Computed values

GAM run on Co2InNb2 [P4/mbm], ε = +3% along [100], all other strain components zero finished: electronic DOS in a window of about ±0.2 eV centered on the Fermi energy = 0.839 states/eV per atom, strain energy Es = 9.923 meV per atom, uniaxial tensile stress (negative in compression) = 7.250 GPa
r²SCAN run on Co3CuNi4 [P4/mmm] finished: unit-cell parameter a = 2.450 Å, lattice parameter c = 14.24 Å, density = 9.229 g/cm³, average nearest-neighbor distance = 2.447 Å